gaseous Hf(SiMe3)Cl3 by PBE0-D3(BJ) -> R(Hf-Si), central atom-ligand 2.705 Å, R(Hf-Cl), central atom-ligand 2.309 Å, IAO atomic charge at the Hf centre 1.08 e, QTAIM charge on the central Hf 2.09 e
molybdenite (moly disulfide) in P63/mmc, O–F defect pair (O_S–F_S), 2H polytype, at the measured lattice, charge +1, atom: Mo with 1 O at 2.04 Å, 1 F at 2.22 Å and 4 S at 2.38 Å, 2.0 Å from the defect by r2SCAN ΔSCF (remark: such values missed their lab check, which had only other elements) -> Mo 3d core-level shift relative to the perfect crystal 0.94 eV, Mo 3d BE shift due to initial-state effects, relative to the perfect lattice 1.02 eV, final-state term of the Mo 3d CLS (referenced to the defect-free bulk) -0.08 eV
baddeleyite-type hafnium(IV) oxide, substitutional Cr impurity at the Hf site (Cr_Hf), charge +2, spin 1, about C1 symmetry, nucleus: Cr with 6 O at 1.65 to 2.18 Å, part of the defect and with the most spin by HSE06 hybrid DFT (remark: transition-metal guests' couplings missed their lab check; a lower, rearranged state exists; the orbital term is left out, and may be large) -> ⁵³Cr isotropic HFCC a_iso 15.1 MHz, chromium-53 anisotropic hyperfine coupling T (A∥ = a_iso + 2T) 13.5 MHz
the reaction Ru(CH2CHCH2)2(cod)(g) + 39/2 O2(g) → Ru(s) + 14 CO2(g) + 11 H2O(g), cod: 1,5-cyclooctadiene by rev-vdW-DF2 (remark: this method missed its lab check, putting depositions too far uphill) -> reaction energy from total electronic energies -81.42 eV, free energy change of the reaction at 200 °C, 1 bar of each gas -84.08 eV, free energy change of the reaction at 300 °C, 1 bar of each gas -84.73 eV, free energy change of the reaction at 400 °C, 1 bar of each gas -85.38 eV
B-doped Σ3 (111)[1-10] symmetric tilt grain boundary of fcc Cu, Γ = 1/0.66 atoms/nm² by RPBE (remark: the same calculation in r2SCAN missed its lab check) -> ΔE_seg for the lowest-energy segregation site, bulk Cu interstitial reference (negative = attractive) 0.01 eV
near-interface Si dangling bond (three Si–C back bonds) in SiO2/4H-SiC(11-20) after F addition, Δz = 0.8 Å into 4H-SiC from interface 1 by HSE06 hybrid DFT (remark: one site in one model; this method missed its lab check) -> C-13 isotropic hyperfine constant (A_iso) on the maximum-spin atom, charge state +1 85.9 MHz
the aqueous equilibrium [Al(H2O)6]³⁺ + P2O7⁴⁻ ⇌ [Al(HP2O7)(OH)(H2O)3]⁻ + 2 H2O, ligand, in any protonation state: pyrophosphate by r2SCAN-D4/SMD//B3LYP-D4 with 12 explicit outer waters (remark: the same calculation in ωB97M-V/SMD missed its lab check; the method's mean absolute error on like measurements is 1.9 log units) -> log₁₀ K_bind (25 °C) 15.3
CH2CH(a) → CH2(a) + CH(a) on the molybdenum (111) surface by harmonic transition-state theory on r2SCAN+rVV10//rev-vdW-DF2 (remark: the same calculation in rev-vdW-DF2 missed its lab check on barriers) -> log10(k1/s⁻¹), forward step, T = 200 °C 7.0, log10(k1/s⁻¹), forward step, T = 300 °C 8.1, log10(k1/s⁻¹), forward step, T = 400 °C 8.9, base-10 logarithm of the per-site reverse rate constant in s⁻¹ at 300 °C and unit coverages 4.7
thermal ALD of Ir on Ir(111) from Ir(acac)(CO)2, then O2, doses: 10 Pa for 2 s then 100 Pa for 10 s, with 5 s purges, acac: acetylacetonate by a mean-field microkinetic model on rev-vdW-DF2 (worse than guessing on published processes) (remark: this model missed its lab check; the model has no sink for the precursor's carbon, so any that stays limits growth; unlimited, CVD-like growth from an endless supply of gas, with solid C favoured; the outcome rests on a by-product's vapour pressure, which is very unsure) -> net Ir atom uptake per ALD cycle at 400 °C 5.1 atoms/nm²
NiSi (nickel monosilicide) in Pnma, interstitial S diffusion, stable configuration: substitutional S plus the Ni it ejects, evaluated at the highest-energy saddle for three-dimensional diffusion, 3 Ni and 3 Si around S, host Ni shifted out of lattice positions by r2SCAN meta-GGA (remark: rough, from a coarse k-mesh) -> relaxation volume 22.4 Å3
HfZrO4 (hafnium zirconate) in Pc, vacancy–C defect pair (v_O–C_O), polar orthorhombic phase, Hf and Zr in alternate (001) planes, charge +3, spin 1/2, on the O site with 1 Hf and 2 Zr at a mean 2.11 Å and the O site with 2 Hf and 1 Zr at a mean 2.11 Å, about C1 symmetry, nucleus: Zr with 6 O at 2.04 to 2.28 Å and 1 C at 2.27 Å, 2.27 Å from the atom with the most spin by HSE06 hybrid DFT -> ⁹¹Zr quadrupole coupling constant CQ -63.7 MHz, asymmetry parameter of the electric-field-gradient (EFG) tensor 0.82, spin density integrated over the atom's Voronoi cell 0.052 electrons, integrated s spin density inside the atomic PAW sphere 0.003 electrons, site-projected net spin of p character (PAW sphere) 0.002 electrons, atomic d spin population ρd (PAW sphere) 0.037 electrons
Ti substituting for Sc at the Σ5 (310)[001] symmetric tilt grain boundary in L12 Al3Sc, 0.95 solute atoms per nm² by r2SCAN meta-GGA -> shortest Ti-Al contact 2.77 Å, shortest Ti-Sc contact 3.41 Å, change in grain boundary normal expansion with respect to the clean boundary -0.03 Å
bare Si(100) p(2×2) surface with tilted dimers, surface Si atom (bonded to 3 Si, and to O of the adsorbate; 0.4 Å below the adsorbate-free surface's top heavy atom) beside intact adsorbed SiMe3(OMe), surface coverage 0.85 nm⁻² by HSE06 ΔSCF on r2SCAN+rVV10 geometries (remark: its lab check passed, but had no case like this; at best metastable, as a reacted form is lower) -> silicon 2p3/2 ionisation energy referred to the adsorbate-free surface's vacuum level after calibration against a single measured line 105.33 eV, Si 2p3/2 binding energy shift relative to the substrate peak 1.04 eV
gas-phase ligand exchange between MoF6 and SiH2Cl2 to form MoClF5 and SiH2ClF by transition-state theory with Eckart tunneling on ωB97M-V//ωB97X-D3(BJ) (remark: not checked against measurements) -> log10 of the high-pressure-limit rate constant (cm³ molecule⁻¹ s⁻¹) at 100 °C -29.6, log10 of the high-pressure-limit rate constant (cm³ molecule⁻¹ s⁻¹) at 200 °C -26.5, log10 of the high-pressure-limit rate constant (cm³ molecule⁻¹ s⁻¹) at 300 °C -24.4, log10 of the high-pressure-limit rate constant (cm³ molecule⁻¹ s⁻¹) at 400 °C -22.9
the gas-phase dissociative ionization e⁻ + PH(SiH3) → P(SiH3) + H⁺ + 2 e⁻ by ωB97M-V//ωB97X-D3(BJ) (remark: not checked against measurements) -> thermochemical threshold at 0 K 16.72 eV
amorphous Si3N4 surface with 4.3 NH2 nm⁻² and 4.3 NH nm⁻², tricarbonyl(trimethylenemethane)ruthenium adsorbed on a full inhibitor layer of butanoic acid (bound by nPrCOOH + NH2* → C4H7O2* + NH3; 4.3 per nm²), lateral cell area: 1.16 nm² by r2SCAN+rVV10 (remark: not checked against measurements; one patch of a glass that a learned potential made; the slab has a lower form) -> adsorption energy of the intact molecule, negative when bound -0.56 eV
OH-covered Cu2O(100) (5.6 bridging OH per nm²), a model for native Cu oxide, bis(ethylcyclopentadienyl)ruthenium adsorbed on a full inhibitor layer of bis(dimethylamino)dimethylsilane (bound by SiMe2(NMe2)2 + H* → SiC4H12N* + C2H7N; 1.4 per nm²), less one molecule per cell,, 1.43 nm² supercell, gas pressure 10 Pa by transition-state theory on HSE06-D3(BJ)//r2SCAN+rVV10 (remark: not checked against measurements; with estimated vibrations) -> log10 θeq of the intact molecule at 250 °C, neglecting reactions -1.4
isolated slab with 7 metal-atom layers built from bulk P42/nmc ZrO2 in the (112) orientation, clean slab, indexed to a 3.6 × 3.6 × 5.2 Å bulk cell by HSE06 on r2SCAN+rVV10 geometries (remark: not checked against measurements; the k-mesh can miss a band edge) -> depth of the bulk conduction band minimum below the mean vacuum level of the two faces 2.17 eV
ZrO2 in the tetragonal P42/nmc structure with Y replacing 3.12% of the cations and F replacing 1.56% of the anions, stress-free, Zr31YO63F SQS supercell, one configuration by r2SCAN+rVV10 (remark: not checked against measurements) -> isotropic aggregate bulk modulus, (KV + KR)/2 190 GPa, Hill average of the shear modulus, μH 76 GPa
gas-phase dissociation CuH(hfac) → Cu(hfac) + H, hfac: hexafluoroacetylacetonato by ωB97M-V//ωB97X-D3(BJ) (remark: not checked against measurements; the double hybrid and the other functionals disagree) -> bond dissociation energy (BDE) at 0 K 1.72 eV
an O vacancy in amorphous InGaZnO4 of low density (5.53 g/cm³), mean over O sites bonded to 3 Ga by r2SCAN meta-GGA (remark: a learned potential made the glass; not checked against measurements) -> ΔE relative to the O-site average, q = +2 0.45 eV
gas-phase reaction Cu(hfac)(C2Me2) → Cu(hfac) + butyne, C2Me2: 2-butyne, butyne: 2-butyne, hfac: hexafluoroacetylacetonato by a collision-limit estimate on r2SCAN-D4//PBE0-D3(BJ) (remark: not checked against measurements) -> log10 of an upper bound on the high-pressure rate constant in s⁻¹ at 200 °C -4.1, log10 of an upper bound on the high-pressure rate constant in s⁻¹ at 300 °C -0.1, log10 of an upper bound on the high-pressure rate constant in s⁻¹ at 400 °C 2.7
F⁻ formation from gaseous SbF2 by electron-induced ion-pair dissociation, leaving SbF⁺ by ωB97M-V//ωB97X-D3(BJ) (remark: not checked against measurements) -> thermochemical threshold at 0 K 9.74 eV
CoReB in Pnma, relaxed using the r2SCAN functional, b the shortest axis and c the longest by r2SCAN + spin-orbit coupling + Boltzmann transport with a constant mean free path (remark: the same calculation in r2SCAN missed its lab check; so anisotropic that a polycrystal's value can lie far from the mean) -> Hall carrier concentration nH at 295 K (from the magnitude of the mean RH) 3.47 ×10²² cm⁻³, μH/λ at 295 K (mean free path λ in nm) 1.14 cm² V⁻¹ s⁻¹